Calculated properties

Q: What does r²SCAN give for Ir₂Zr₄N (Fd3̄m)?
A: The g(EF) is 0.74 per eV per atom.

Task: estimate the r²SCAN result for Rh2FeAl (P4/mmm).
Answer: g(EF) 0.27 per eV per atom

Task: estimate the r²SCAN result for Zr₂AuS₄ (Fd3̄m).
Answer: g(EF) 0.47 per eV per atom

Q: What does r²SCAN give for Sr2In5Sn4 (C2/m)?
A: The g(EF) is 0.37 per eV per atom.

Task: estimate the r²SCAN result for GaAgY (P6̄m2).
Answer: g(EF) 0.33 per eV per atom

Task: estimate the r²SCAN result for Zn₃MnSc₂ (P6₃/mmc).
Answer: g(EF) 0.67 per eV per atom

Q: What does r²SCAN give for In₂PtMg₆ (P6̄2m)?
A: The g(EF) is 0.35 per eV per atom.

Task: estimate the r²SCAN result for Nb3NiN (Cmcm).
Answer: g(EF) 1.06 per eV per atom

Task: estimate the r²SCAN result for Ga₂Pd₂Hf (Pmmn).
Answer: g(EF) 0.42 per eV per atom

Task: estimate the r²SCAN result for AlAgSr (P2₁/c).
Answer: g(EF) 0.45 per eV per atom

Task: estimate the r²SCAN result for IrNbTi₂ (Fm3̄m).
Answer: g(EF) 1.07 per eV per atom

Task: estimate the r²SCAN result for CaLaCuAl (F-43m).
Answer: g(EF) 0.75 per eV per atom